## elementary step CH3CH(CH3)OH* → CH3CH(CH2)OH* + H* on CO-covered Ir(111) with 7.8 preadsorbed CO per nm², cell cross-section 1.03 nm^2
r2SCAN+rVV10//rev-vdW-DF2 results
remark: the same calculation in rev-vdW-DF2 missed its lab check on clean surfaces' barriers; the layer rearranges into a higher form than its reference, and a lower one may exist
activation barrier from the adsorbed reactant: 0.94 eV
energy of the transition state relative to the gas-phase reactant: 0.15 eV
energy of the transition state less that on the clean surface, both relative to the gas: 0.65 eV

## reaction Ti(N(CH3)2)(NH3)(Cp)* → Ti(N(CH3)2)(Cp)* + NH3* on N/Ti-terminated TiN(100)
RPBE//rev-vdW-DF2 results
remark: the top lies below the separated reactants or products
activation barrier from the adsorbed reactant: -0.02 eV

## the reaction SiClI2* → SiI2* + Cl* on Si-terminated C49-TiSi2(021) (axes a < c < b)
RPBE//rev-vdW-DF2 results
remark: the surface itself rearranges; an adsorbate has partly split
activation barrier from the adsorbed reactant: 0.62 eV

## reaction Hf(CH3)2Cp2* → Hf(CH3)Cp2* + CH3* on Si-terminated HfSi(210) (axes b < c < a)
RPBE//rev-vdW-DF2 results
remark: the barrier may be too low, as DFT didn't follow the whole path
activation barrier from the adsorbed reactant: 1.40 eV
energy of the transition state relative to the gas-phase reactant: 1.44 eV

## CH2C* → CHC* + H* on the Ni/Si-terminated NiSi(010) surface (lattice parameters b < a < c)
rev-vdW-DF2 results
remark: this method missed its lab check
activation barrier from the adsorbed reactant: 1.42 eV

## loss of one H atom from adsorbed N2H4 to the Ru(0001) surface, leaving NH2NH* and H*, at an oxygen precoverage of 5.9 atoms per nm², cell cross-section 1.02 nm^2
optB88-vdW//rev-vdW-DF2 results
remark: the same calculation in rev-vdW-DF2 missed its lab check on clean surfaces' barriers
activation barrier from the adsorbed reactant: 1.13 eV
reverse activation barrier from the separately adsorbed products: 1.29 eV
energy of the transition state less that on the clean surface, both relative to the gas: 0.09 eV

## dissociation of adsorbed HI into adsorbed H and I on Mo(110) with 4.5 preadsorbed N(CH3)2 per nm², cell cross-section 1.12 nm^2
rev-vdW-DF2 results
remark: this method missed its lab check on clean surfaces' barriers; the layer rearranges into a higher form than its reference, and a lower one may exist; the saddle is mainly another motion than the bond's breaking
activation barrier from the adsorbed reactant: 0.26 eV
reverse activation barrier from the separately adsorbed products: 2.65 eV

## elementary step HCHO* → CH2* + O* on PF3-covered Rh(111) with 3.0 preadsorbed PF3 per nm², cell cross-section 1.01 nm^2
rev-vdW-DF2 results
remark: this method missed its lab check on clean surfaces' barriers
activation barrier from the adsorbed reactant: 1.08 eV
reverse activation barrier from the separately adsorbed products: 1.32 eV
energy of the transition state less that on the clean surface, both relative to the gas: -0.04 eV

## Si2H6* scission to SiH3SiH2* + H* over Ni-terminated δ-phase Ni2Si (100) (lattice axes b < a < c) carrying 5.7 preadsorbed CO per nm², cell cross-section 1.05 nm^2
RPBE//rev-vdW-DF2 results
remark: an adsorbate has partly split; it may split as it lands
activation barrier from the adsorbed reactant: 0.16 eV

## the reaction Al(CH3CH(CH2)CH3)2(iPr-amd)* → Al(CH3CH(CH2)CH3)(iPr-amd)* + CH3CH(CH2)CH3* on Al/Cu-terminated η2-CuAl(001) (axes b < c < a), iPr-amd: N,N'-diisopropylacetamidinate
rev-vdW-DF2 results
remark: this method missed its lab check
activation barrier from the adsorbed reactant: 0.24 eV
energy of the transition state relative to the gas-phase reactant: -1.12 eV

## reaction Hf(cyclo[CCHCHCHCH])Cl3* → HfCl3* + cyclo[CCHCHCHCH]* on Hf/N-terminated HfN(100)
RPBE//rev-vdW-DF2 results
activation barrier from the adsorbed reactant: 2.17 eV

## elementary step AlBrI* → AlI* + Br* on D0₂₃-type ZrAl3(110) with Al termination
optB88-vdW//rev-vdW-DF2 results
remark: the same calculation in rev-vdW-DF2 missed its lab check
activation barrier from the adsorbed reactant: 0.26 eV

## Pt(CH2CHCH2)(ads) → Pt(CH2CCH2)(ads) + H(ads) on the Pt(111) surface
optB88-vdW//rev-vdW-DF2 results
remark: the same calculation in rev-vdW-DF2 missed its lab check
activation barrier from the adsorbed reactant: 1.20 eV

## the reaction SiF4* → SiF3* + F* on Si-terminated IrSi(011) (axes b < a < c) precovered with 5.1 Cl per nm², 1.57 nm² cell
RPBE//rev-vdW-DF2 results
remark: the layer rearranges into a higher form than its reference, and a lower one may exist; the reactant is unbound in this method, so this means little
activation barrier from the adsorbed reactant: 2.20 eV

## reaction AlH3(N(CH3)3)* → AlH3* + N(CH3)3* on Al-terminated RuAl(100) precovered with 7.4 CO per nm², cell cross-section 1.07 nm^2
optB88-vdW//rev-vdW-DF2 results
remark: the same calculation in rev-vdW-DF2 missed its lab check on clean surfaces' barriers; only an estimate, as no saddle converged
activation barrier from the adsorbed reactant: 1.35 eV
energy of the transition state relative to the gas-phase reactant: -1.20 eV
energy of the transition state less that on the clean surface, both relative to the gas: 0.13 eV

## reaction AlCl3* → AlCl2* + Cl* on Al/Sc-terminated Al3Sc(111) precovered with 2.5 (MeCp) per nm², cell cross-section 2.03 nm^2
rev-vdW-DF2 results
remark: this method missed its lab check on clean surfaces' barriers; the surface itself rearranges; the layer rearranges into a higher form than its reference, and a lower one may exist; an adsorbed state may be short-lived; it may split as it lands; the saddle has no imaginary mode on a rigid slab; may include a further rebuilding of the surface
activation barrier from the adsorbed reactant: 0.01 eV

## Ta(CH3O)(NH2)(ads) → Ta(NH2)(ads) + CH3O(ads) on ε-TaN(10-11) (N termination)
RPBE//rev-vdW-DF2 results
activation barrier from the adsorbed reactant: 1.12 eV

## Rh(CH2CHCH2)(CO)2* → Rh(CH2CHCH2)(CO)* + CO* on the (110) face of RhAl, Al/Rh-terminated, with 5.9 CH3 nm⁻² preadsorbed, cell cross-section 1.01 nm^2
r2SCAN+rVV10//rev-vdW-DF2 results
remark: the same calculation in rev-vdW-DF2 missed its lab check on clean surfaces' barriers; the saddle has no imaginary mode on a rigid slab
activation barrier from the adsorbed reactant: 0.36 eV
energy of the transition state relative to the gas-phase reactant: -2.31 eV
energy of the transition state less that on the clean surface, both relative to the gas: 0.75 eV

## SiH3CH3* dissociation to SiH2CH3* + H* on the (112) face of Si-terminated tetragonal WSi2 carrying 4.0 N(CH3)2 per nm², cell cross-section 1.24 nm^2
r2SCAN+rVV10//rev-vdW-DF2 results
remark: the same calculation in rev-vdW-DF2 missed its lab check on clean surfaces' barriers
activation barrier from the adsorbed reactant: 0.84 eV
reverse activation barrier from the separately adsorbed products: 1.51 eV
energy of the transition state relative to the gas-phase reactant: 0.53 eV

## elementary step CH3N(CH3)CH2CHNCH2* + * → CH3N(CH3)CH2CHNCH* + H* on NiAl(100) with Al termination
RPBE//rev-vdW-DF2 results
activation barrier from the adsorbed reactant: 0.48 eV

## c-[CCHCHCHCHCH]* → CHCHCHCHCCH* on Cu(111)
optB88-vdW//rev-vdW-DF2 results
remark: the same calculation in rev-vdW-DF2 missed its lab check
activation barrier from the adsorbed reactant: 2.64 eV

## dissociation of adsorbed CH2N into adsorbed CH2 and N on the Co/Si-terminated CoSi2(110) surface
rev-vdW-DF2 results
remark: this method missed its lab check
activation barrier from the adsorbed reactant: 1.30 eV

## dissociation of adsorbed Si3H8 into adsorbed SiH3SiH2 and SiH3 on the Si-terminated (112) surface of tetragonal MoSi2 carrying 4.0 N(CH3)2 per nm², cell cross-section 1.24 nm^2
rev-vdW-DF2 results
remark: this method missed its lab check on clean surfaces' barriers; only an estimate, as no saddle converged
activation barrier from the adsorbed reactant: 1.65 eV
energy of the transition state relative to the gas-phase reactant: 1.20 eV
energy of the transition state less that on the clean surface, both relative to the gas: 1.22 eV

## the reaction Ta(CH3)3Cl2* → Ta(CH2)(CH3)2Cl2* + H* on Si-terminated TaSi2(10-12) precovered with 3.9 N(CH3)2 per nm², 1.53 nm² cell
RPBE//rev-vdW-DF2 results
remark: the surface itself rearranges; the layer rearranges into a higher form than its reference, and a lower one may exist; getting through the layer probably has a higher barrier; the reactant is unbound in this method, so this means little
activation barrier from the adsorbed reactant: 4.21 eV